Computed values

## Cu2CrS4 (#121)
HISS results
theoretical minimum direct energy gap: 1.631 eV

## Co2NiSi3P6 (#5), (010) plane strained biaxially by -1.2%
HSE06 results
remark: doubtful
theoretical minimum direct energy gap: 0.601 eV

## Cd4Zn2Se5Te (P3m1), at 0.5 GPa
HSE06 results
theoretical minimum direct energy gap: 0.780 eV

## RbKBr2F2 (#63), (100) plane strained biaxially by +1.5%
PBEsol+D3(BJ) results
theoretical minimum direct energy gap: 1.963 eV